Calculated properties

* quartz (silicon(IV) oxide) [P3221], interstitial C (C_i), charge +1, spin 1/2, about C1 symmetry, nucleus: O with 1 C at 1.17 Å, part of the defect and with the most spin: DD-PBE0 on HSE06 geometries (remark: a lower, rearranged state exists) isotropic hyperfine interaction with the oxygen-17 nucleus -44.0 MHz, oxygen-17 anisotropic hyperfine constant b, defined by A∥ = a + 2b -83.9 MHz, CQ(¹⁷O) -3.50 MHz, spin-up minus spin-down electron count in the atom's Voronoi cell 0.492 electrons
* monoclinic hafnium(IV) oxide [P21/c], N-H pair (N_O–H_i), charge +1, spin 1/2, on the O site with 3 Hf at a mean 2.08 Å, about C1 symmetry, nucleus: O with 4 Hf at 2.16 to 2.30 Å and 1 H at 2.38 Å, 2.87 Å from the atom with the most spin: HSE06 (remark: this charge is never the stable one) isotropic hyperfine interaction with the oxygen-17 nucleus -4.23 MHz, oxygen-17 anisotropic hyperfine constant b, defined by A∥ = a + 2b -3.61 MHz, CQ(¹⁷O) -0.70 MHz, EFG asymmetry parameter η 0.29, spin-up minus spin-down electron count in the atom's Voronoi cell 0.019 electrons, local s-channel spin population (PAW-sphere projection) 0.001 electrons